Calculated properties

compound & case & functional & remark & Hirshfeld moment of Pd [μB] & net spin moment [μB] \\
\hline
Pd on free-standing graphene with a 21.8° tilt GB (5-7 defects) & TS for passing through the sheet & r²SCAN+rVV10 & the spin state depends on the k-mesh & 0.24 & 1.96 \\
one Pd atom on free-standing monolayer 1T-ZrS2 with two S vacancies, one in each face and as close as they can be & at the transition state for passing through & r²SCAN+rVV10 & the spin state depends on the k-mesh & 0.02 & 0 \\